Computed values

trigonal Ta2S4I (space group P3m1, no. 156) by r2SCAN+rVV10 → net spin moment 0.0 μB per atom
cubic CsTlF3 (space group Fm-3m, no. 225) by PBE → net spin moment 0.0 μB per atom
orthorhombic Y4Au5Sb3 (space group Amm2, no. 38) by PBE → net spin moment 0.0 μB per atom
monoclinic Na2Mn5I12 (space group P2/m, no. 10) by r2SCAN+U (remark: the magnetic order is undecided) → net spin moment 0.0 μB per atom